## Hf4Nb4Ni3Pd [I4mm]
hybrid DFT (HSE06) results
remark: doubtful: it includes the strain energy of another functional's geometry
energy of mixing from HfNbPd and HfNbNi in the P4/nmm structure: 9.164 meV/atom